Simulation summary

1. CuZn2GaTe4 (I-42m), +0.8% biaxial strain in the (100) plane: MACE-MPA-0 (machine-learned potential) energy relative to the unstrained cell 0.644 meV/atom, mean in-plane stress, positive in tension 0.438 GPa
2. zinc-blende ZnS (F-43m), -2% biaxial strain in the (110) plane: Stillinger-Weber (force field) energy relative to the unstrained cell 5.625 meV/atom, mean in-plane stress, positive in tension -2.536 GPa
3. Sr2OI2 (#72), +1% isotropic strain within the (100) plane: r²SCAN energy relative to the unstrained cell 0.779 meV/atom, mean in-plane stress, positive in tension 0.386 GPa
4. V2Pt3Zn intermetallic (#123), uniaxially strained by +0.75% along [001]: SevenNet-l3i5 (machine-learned potential) energy relative to the unstrained cell 0.351 meV/atom, uniaxial stress, positive in tension 1.017 GPa
5. diindium sulfide (#63), -3% isotropic strain within the (001) plane: PET-OMat-S (machine-learned potential) energy relative to the unstrained cell 12.40 meV/atom, mean in-plane stress, positive in tension -2.798 GPa
6. fluorite calcium difluoride, uniaxially strained by +0.75% along [110]: WC energy relative to the unstrained cell 0.234 meV/atom, uniaxial stress, positive in tension 0.728 GPa
7. CuPt-ordered AlInP2 (#160), under uniaxial strain of +2% in the [0001] direction, other dimensions fixed: GFN1-xTB (tight binding) energy relative to the unstrained cell 3.566 meV/atom, uniaxial stress, positive in tension 2.356 GPa
8. InAlN2 (indium aluminum nitride) (#122), under uniaxial strain of -1.5% in the [001] direction, other dimensions fixed: AM05 energy relative to the unstrained cell 2.153 meV/atom, uniaxial stress, positive in tension -3.321 GPa